Simulation summary

VMg2I6 in P-31m, neutral v_I, 27-atom supercell, referenced to the pure elements by r2SCAN+D3(BJ) → defect formation energy 3.8 eV
Ga8N7P in Cm, neutral V_Ga (site 5 of 6), 32-atom supercell, referenced to the pure elements by LDA (remark: doubtful: it includes the strain energy of another functional's geometry) → defect formation energy 6.9 eV
PtRhYSi2 in I-4m2, neutral V_Rh, 25-atom supercell, referenced to the pure elements by r²SCAN → defect formation energy 1.8 eV
Te3Se4 in C2/m, neutral Se_Te (site 1 of 2), 35-site supercell, μ_Te at the Te-rich limit by HSE06+D3(BJ) (remark: doubtful: it includes the strain energy of another functional's geometry) → defect formation energy 0.1 eV
Al8HfSc3 in P3m1, neutral V_Sc (next to 12 Al, 1 Hf and 3 Sc), 36-atom supercell, referenced to the pure elements by HSE (remark: doubtful: it includes the strain energy of another functional's geometry) → defect formation energy 2.8 eV
V2OF4 in P-1, neutral v_F (3-fold site), 28-atom supercell, referenced to the pure elements by GGA-PBEsol (remark: doubtful: it relaxed to a cell whose proportions differ from the given one's by over 8%) → defect formation energy 5.6 eV
ScY3Ca4Te8 in R-3m, neutral Sc_i, 32-atom supercell, referenced to the pure elements by HSE (remark: doubtful: it includes the strain energy of another functional's geometry) → defect formation energy 2.8 eV
CoHfYAs2 in P63mc, neutral V_As (3-fold site), 30-atom supercell, referenced to the pure elements by vdW-DF2 → defect formation energy 3.5 eV